Computed values

r2SCAN predicts that the (101) AsMg₂P₃Si₂ surface (C2) has a surface energy γ of 0.9 J/m^2. r2SCAN gives the (201) Al₄Ta₁₁ surface (P2/m) a surface energy γ of 2.6 J/m^2.